Crystal & Symmetry & Case & Method & Remark & Surface energy [J/m2] \\
\hline
FeCoNi(100) surface & #107 & 3.7 Å film & WC & doubtful: it includes the strain energy of another functional's geometry & 3.1 \\